We ran r2SCAN meta-GGA on TiMoAuAl [Pmmm, No. 47] and found that its unscreened plasma energy of free electrons is 3.93 eV, its least unscreened plasma energy over polarisations is 3.07 eV, its lowest plasmon is 16.87 eV, its plasmonic quality −ε1/ε2 at 633 nm is 0.01, its sunlight absorbed by an opaque piece is 42 % and its daylight through a 10 nm film is 24 %.
When Ti₈ZnBi₂ [C2/m, No. 12] is calculated with r2SCAN meta-GGA, the mean Bader basin volume (Ti) is 15.2 Å³, the mean Bader basin volume (Zn) is 21.1 Å³ and the mean Bader basin volume (Bi) is 30.7 Å³.
When Ni3TiS4 [P-43m] is calculated with r2SCAN meta-GGA, the magnetic moment is 0.00 μB per atom.
When In4AtBr3 [Cmmm] is calculated with r2SCAN+rVV10, the energy above hull is 79 meV/atom, the density is 5.10 g/cm³ and the formation energy with spin-orbit coupling is -0.546 eV/atom.
When La₄CNCl₂ [P2/m, No. 10] is calculated with r2SCAN meta-GGA, the wavelength (dip in reflectance) is 510 nm and the reflectance (dip in reflectance) is 17 %.
We ran r2SCAN meta-GGA on SrRhGa₂ [Pnma, No. 62] and found that its states at the Fermi level per eV per atom of its element (Sr 4d) is 0.21, its states at the Fermi level per eV per atom of its element (Rh 4d) is 0.32, its states at the Fermi level per eV per atom of its element (Ga 4s) is 0.018 and its states at the Fermi level per eV per atom of its element (Ga 4p) is 0.22.
When Y₅SiTe₅ [C2/m, No. 12] is calculated with r2SCAN+rVV10, the field gradient Vzz (Si) is 1.73 ×10²¹ V/m² and the field gradient's asymmetry (Si) is 0.13.
We ran r2SCAN+rVV10 shifted to the HSE06 gap on SrAg₂GeSe₄ [Pmn2₁, No. 31] and found that its calculated onset above band gap is 0.44 eV, its onset of direct absorption at 10 per μm is 2.68 eV, its direct absorption at 589 nm is 1.5 per μm and its efficiency of an ideal solar cell 0.5 μm thick by direct absorption is 16.8 %.